Q: What does rev-vdW-DF2 give for a (11-20)-oriented slab of AlNi (approximately 8 Å thick, {110} in cubic notation)?
A: The density of states within about 0.2 eV of the Fermi energy is 0.587 states/eV per atom.